crystal & symmetry & case & functional & remark & conduction band minimum below the vacuum level [eV] & measured \\
\hline
HfO$_{2}$ (hafnia) & Pca2$_{1}$ & (1 0 0) facet, film 5.3 angstroms in thickness & PW91 & - & 3.22 & HfO2 (phase not stated): electron affinity = 2.5 eV \\
As2Se3 & - & sheet & vdW-DF2 & - & 4.53 & - \\
K$_{2}$S$_{3}$ (potassium trisulfide) & Cmc2$_{1}$ & (1 0 0) facet, film 11.0 angstroms in thickness & PBE & - & 3.35 & - \\
Mo1 S1 Te1 & - & sheet & PBE & doubtful & 4.84 & - \\